DFT results

1. Y4C2I5 [C2/m]: r²SCAN+rVV10 largest intraband plasma frequency 2.71 eV, ratio of the largest to the intermediate principal plasma frequency 3.1
2. hexagonal Sr$_{3}$RhPt$_{2}$ [P6$_{3}$/mcm, No. 193]: r²SCAN+rVV10 largest intraband plasma frequency 5.69 eV, ratio of the largest to the intermediate principal plasma frequency 2.9
3. tetragonal Zr$_{5}$NiAl$_{2}$ [I4/mcm, No. 140]: r²SCAN+rVV10 largest intraband plasma frequency 3.31 eV, ratio of the largest to the intermediate principal plasma frequency 1.5
4. tetragonal K$_{2}$TlPb [I-42m, No. 121]: r²SCAN+rVV10 largest intraband plasma frequency 4.46 eV, ratio of the largest to the intermediate principal plasma frequency 2.1
5. tetragonal ZrNi$_{4}$P$_{2}$ [P4$_{2}$/mnm, No. 136]: r²SCAN+rVV10 largest intraband plasma frequency 3.51 eV, ratio of the largest to the intermediate principal plasma frequency 1.1
6. monoclinic La$_{5}$B$_{2}$O$_{2}$N$_{4}$ [C2/m, No. 12]: r²SCAN+rVV10 largest intraband plasma frequency 3.54 eV, ratio of the largest to the intermediate principal plasma frequency 1.4
7. orthorhombic NaLaRhH$_{6}$ [Pmmm, No. 47]: r²SCAN+rVV10 largest intraband plasma frequency 5.48 eV, ratio of the largest to the intermediate principal plasma frequency 4.2
8. monoclinic La$_{3}$Ac$_{3}$B$_{2}$N$_{7}$ [Cm, No. 8]: r²SCAN+rVV10 largest intraband plasma frequency 2.37 eV, ratio of the largest to the intermediate principal plasma frequency 1.6
9. tetragonal NdCo4B4 [P42/n]: r²SCAN+rVV10 largest intraband plasma frequency 2.63 eV, ratio of the largest to the intermediate principal plasma frequency 2.3
10. rhombohedral Pr$_{2}$Rh$_{3}$Ge [R-3m, No. 166]: r²SCAN+rVV10 largest intraband plasma frequency 5.56 eV, ratio of the largest to the intermediate principal plasma frequency 1.4
11. monoclinic La$_{6}$B$_{2}$N$_{7}$ [C2/m, No. 12]: r²SCAN+rVV10 largest intraband plasma frequency 2.25 eV, ratio of the largest to the intermediate principal plasma frequency 2.2
12. RbCu4S3 [Cmcm]: r²SCAN+rVV10 largest intraband plasma frequency 3.52 eV, ratio of the largest to the intermediate principal plasma frequency 3.1
13. K2NiP [P-6m2]: r²SCAN+rVV10 largest intraband plasma frequency 5.92 eV, ratio of the largest to the intermediate principal plasma frequency 8.9
14. PdSeBr [P42/mmc]: r²SCAN+rVV10 largest intraband plasma frequency 7.38 eV, ratio of the largest to the intermediate principal plasma frequency 5.9
15. HoMo6Se6S2 [R-3]: r²SCAN+rVV10 largest intraband plasma frequency 1.93 eV, ratio of the largest to the intermediate principal plasma frequency 2.0
16. LuRh3B2 [P6/mmm]: r²SCAN+rVV10 largest intraband plasma frequency 7.50 eV, ratio of the largest to the intermediate principal plasma frequency 2.6
17. hexagonal RhB [P6$_{3}$/mmc, No. 194]: r²SCAN+rVV10 largest intraband plasma frequency 5.32 eV, ratio of the largest to the intermediate principal plasma frequency 1.1
18. Nd4As5Te3 [Pm]: r²SCAN+rVV10 largest intraband plasma frequency 2.47 eV, ratio of the largest to the intermediate principal plasma frequency 1.5
19. orthorhombic K$_{2}$PdBi [Cmcm, No. 63]: r²SCAN+rVV10 largest intraband plasma frequency 2.67 eV, ratio of the largest to the intermediate principal plasma frequency 1.2
20. Y5Si3 [P63/mcm]: r²SCAN+rVV10 largest intraband plasma frequency 1.72 eV, ratio of the largest to the intermediate principal plasma frequency 1.0
21. orthorhombic LaSiH [Cmcm, No. 63]: r²SCAN+rVV10 largest intraband plasma frequency 3.01 eV, ratio of the largest to the intermediate principal plasma frequency 1.2
22. orthorhombic Sc$_{3}$NiC$_{4}$ [Immm, No. 71]: r²SCAN+rVV10 largest intraband plasma frequency 3.35 eV, ratio of the largest to the intermediate principal plasma frequency 1.3
23. orthorhombic WTe$_{2}$Br [Pmmn, No. 59]: r²SCAN+rVV10 largest intraband plasma frequency 4.19 eV, ratio of the largest to the intermediate principal plasma frequency 2.0
24. monoclinic Y$_{4}$CI$_{5}$ [C2/m, No. 12]: r²SCAN+rVV10 largest intraband plasma frequency 2.53 eV, ratio of the largest to the intermediate principal plasma frequency 2.3